First-principles data

Hf3Al2 (P42/mnm); r2SCAN+rVV10; shear modulus: 77 GPa; Young's modulus: 192 GPa
Ti6N (P-31m); r2SCAN meta-GGA; shear modulus: 78 GPa; Young's modulus: 196 GPa